DFT results

- Sn3Ge4C3 [Cm, No. 8]: LAK (remark: doubtful) density of states within about 0.4 eV of the Fermi energy 0.067 states/eV per atom
- AlB5N3P3 [Cm, No. 8], neutral N on the P site (site 2 of 3), 36-atom cell, μi = μi(pure element): PBEsol+D3 (remark: doubtful: it includes the strain energy of another functional's geometry) formation energy E_f -1.7 eV
- In2GaAlSb4 [P3m1, No. 156], (11-20) surface, 4.5 Å thick: GGA-PBEsol electron affinity χ 3.8 eV
- Al2SbAs [P-4m2, No. 115], Ge-on-As substitution, 1 out of 8: MS2 (remark: doubtful: it includes the strain energy of another functional's geometry) energy of substitution 1.7 eV
- PtNiSi2 [Pmc21], (010) surface, 17.6 Å film: GGA-PBE E_vac − EF 4.7 eV
- Mo2SSe3 [C2/m], sheet, 2 layers: rVV10 computed band gap 1.0 eV
- HfGeO4 [P21/m]: r2SCANh computed band gap 5.3 eV
- Zr2Al [I4/mcm, No. 140], neutral C in an interstitial position, calculated in a cell of 24 atoms: r2SCAN+SOC density of states within about 0.4 eV of the Fermi energy 0.876 states/eV per atom
- PdNi [C2/m], (001) surface, 17.3 Å film: MACE-MPA-0 (machine-learned potential) surface energy γ 1.7 J/m²
- In3GaAs4 [P-43m, No. 215]: GGA-PBE a 6.081 Å
- In2PAs [R-3m, No. 166]: PET-OMat-S (machine-learned potential) (remark: without LO-TO splitting) ω_max(Γ) 180 cm⁻¹
- BaIn4 [I4/mmm, No. 139], (100) surface, 4.9 Å thick: r2SCAN meta-GGA density of states within about 0.2 eV of the Fermi energy 0.731 states/eV per atom
- MgC2 (magnesium dicarbide) [I4/mmm, No. 139], (001) surface, 8.4 Å thick: DFT-LDA (remark: doubtful: it includes the strain energy of another functional's geometry) surface energy γ 1.3 J/m²
- WMo2Si6 [Immm, No. 71], (001) surface, 9.6 Å thick: GGA-PBE (remark: doubtful: it includes the strain energy of another functional's geometry) surface energy γ 2.7 J/m²
- Ta (elemental tantalum), (001)-oriented film, ~10 Å thick, outermost Ta replaced by Ti: GGA-PBE E_vac − EF 3.3 eV
- Mo2SeTe3 [P3m1], neutral Te vacancy (site 3 of 3), 24-atom cell: r2SCAN+rVV10 (remark: doubtful) net μ_spin per cell 0.125 Bohr magnetons, largest local magnetic moment (spin contribution) 0.048 Bohr magnetons